At the r²SCAN+rVV10 level, TaNbCN in P3 (2 + 2 superlattice) shows an electronic DOS in a window of about ±0.4 eV centered on the Fermi energy of 0.286 states/eV per atom.
At the RPBE level, EuCd2SbAs in P-3m1 (2 + 2 superlattice) (remark: doubtful) shows an electronic DOS in a window of about ±0.4 eV centered on the Fermi energy of 0.067 states/eV per atom and a near-E_F spin polarization of 36.44 %.
According to GGA-PBE, tetragonal CoFe₂Ni in #123 has an electronic DOS in a window of about ±0.4 eV centered on the Fermi energy of 1.063 states/eV per atom, a near-E_F spin polarization of -46.95 % and a largest local magnetic moment (spin contribution) of 2.601 μ_B.
At the AM05 level, MnNiSeTe in P3m1 shows an electronic DOS in a window of about ±0.4 eV centered on the Fermi energy of 0.641 states/eV per atom, a near-E_F spin polarization of 0.89 % and a largest local magnetic moment (spin contribution) of 3.366 μ_B.
According to GGA-PBEsol, monoclinic CMoNTa₂W in #6 (1 + 1 superlattice) has an electronic DOS in a window of about ±0.4 eV centered on the Fermi energy of 0.455 states/eV per atom.
At the r²SCAN level, tetragonal CuPt in #123 (1 + 1 superlattice) (remark: doubtful) shows an electronic DOS in a window of about ±0.4 eV centered on the Fermi energy of 0.765 states/eV per atom.
At the LDA level, rhombohedral Nb₂S₂SeTe in #160 (1 + 1 superlattice) shows an electronic DOS in a window of about ±0.4 eV centered on the Fermi energy of 0.754 states/eV per atom.
At the GGA-PBEsol level, B1 HfN shows an electronic DOS in a window of about ±0.4 eV centered on the Fermi energy of 0.306 states/eV per atom.
According to SCAN, Be4CuCd in F-43m (remark: doubtful) has an electronic DOS in a window of about ±0.4 eV centered on the Fermi energy of 0.145 states/eV per atom.
According to r²SCAN, hexagonal MoN₄WZr₂ in #187 (1 + 1 superlattice) has an electronic DOS in a window of about ±0.4 eV centered on the Fermi energy of 0.391 states/eV per atom.
At the r²SCAN level, hexagonal MoNbSe₄ in #187 shows an electronic DOS in a window of about ±0.4 eV centered on the Fermi energy of 0.374 states/eV per atom.
According to r²SCAN, NiWNb2Mo4 in P4/mmm (1 + 1 superlattice) has an electronic DOS in a window of about ±0.4 eV centered on the Fermi energy of 0.931 states/eV per atom.
According to r²SCAN, monoclinic Ge₂NiPdPt₂Si₂ in #6 (1 + 1 superlattice) has an electronic DOS in a window of about ±0.4 eV centered on the Fermi energy of 0.273 states/eV per atom.
At the GGA-PBEsol level, trigonal CNZr₂ in #164 (3 + 3 superlattice) shows an electronic DOS in a window of about ±0.4 eV centered on the Fermi energy of 0.258 states/eV per atom.
At the LDA level, tetragonal AgPb in #123 (1 + 1 superlattice) shows an electronic DOS in a window of about ±0.4 eV centered on the Fermi energy of 0.340 states/eV per atom, an intraband plasma frequency ω_p (isotropic average) of 7.884 eV, an unscreened plasma energy in the basal plane of 7.840 eV, a Drude plasma frequency for light polarized along c of 7.970 eV, a product of resistivity and electron mean free path, averaged over directions of 10.53 10⁻¹⁶ Ω m² and a product of resistivity and electron mean free path in the ab plane of 10.69 10⁻¹⁶ Ω m².
At the GGA-PBEsol level, monoclinic B₂FeNi in #11 (2 + 2 superlattice) (remark: doubtful: the average over energy may be far from the value at the Fermi level itself, and can even change the other way) shows an electronic DOS in a window of about ±0.4 eV centered on the Fermi energy of 0.477 states/eV per atom.